Calculated properties

We ran DFT-PBE on ThTi₂O₆ in No. 15 and found that its formation energy is -3.3 eV/atom. Experimentally, ThTi2O6 (brannerite, C2/m) has a formation enthalpy of -3095 kJ/mol, or -3.5642 eV/atom (drop solution calorimetry). When CsH in No. 141 is calculated with DFT (r2SCAN), the magnetic moment is 0.0 μB/atom. We ran DFT-PBE on Ta₂Ni₃Si Laves phase and found that its shear modulus is 113 GPa and its Young's modulus is 290 GPa. When CsAgCoTe₂ in No. 66 is calculated with r²SCAN+rVV10, the density is 6.00 g/cm³, the energy above competing phases is 22 meV/atom and the cohesive energy is 3.29 eV/atom. We ran r²SCAN+rVV10 on RbBiFe₂O₅ in No. 36 and found that its volume is 15 Å³/atom. When Mg₃TeO₆ in No. 148 is calculated with r²SCAN+rVV10, the density is 4.50 g/cm³, the energy above competing phases is -46 meV/atom and the cohesive energy is 4.90 eV/atom. When it is measured, the density is 4.45 g/cm³ (single crystal, X-ray density, X-ray diffraction). We ran DFT (r2SCAN) on Ba₃Fe₂F₁₀ in No. 139 and found that its magnetic moment is 0.0 μB/atom. We ran hybrid DFT (HSE06) on NiMnF₆ in No. 148 and found that its magnetic moment is 0.6 μB/atom. Measurements on NiMnF6 (R-3) find a saturation moment per atom of 0.569 μB (LiSbF6 type, 4.2 K, magnetization vs 1/H).